Computed values

1. PbSiC2 in P63mc: GW (G0W0@PBE) computed band gap 1.18 eV
2. MgCaBaTeO6 in F-43m: PBE+D3(BJ) volume 13.1 Å³ per atom
3. TiHfGe2 in Pmma: GGA-PBEsol lattice constant a 7.578 Å, lattice constant b 3.794 Å, lattice constant c 4.719 Å, density 9.098 g/cm³, mean distance to the nearest neighbour 2.683 Å, shortest distance from Hf to its first shell of neighbours 2.683 Å
4. In4S5Se in C2: r²SCAN (remark: without LO-TO splitting) top optical phonon 334 cm⁻¹